First-principles data

| crystal | system | method | remark | mean I-Rh ICOHP for added I bonded to 4 Rh [eV] | mean I-Rh bond order (ICOBI) for added I bonded to 4 Rh |
|---|---|---|---|---|---|
| I-covered Rh(100) at a coverage of 3.5 I atoms/nm², starting from the clean surface | 1.15 nm² supercell | r2SCAN+rVV10 | from a provisional projection; its electronic state is in doubt; r2SCAN+rVV10's magnetism here may be an artefact | -1.67 | 0.28 |